Crystal & Symmetry & Functional & Remark & Theoretical electronic band gap [eV] \\
\hline
Ta-Zr-W-Mo compound TaZr$_{2}$W$_{2}$Mo & Amm2 & HSE06 & - & 0.00 \\
Ge5Si3C2 & R3m & LDA & - & 0.00 \\
Ti-Au-Ag compound TiAuAg$_{2}$ & I4/mmm & HSE06 & doubtful: it relaxed to a cell whose proportions differ from the given one's by over 8% & 0.00 \\
In$_{2}$AlP$_{2}$As & I$\bar{4}$m2 & M06-SX & - & 1.83 \\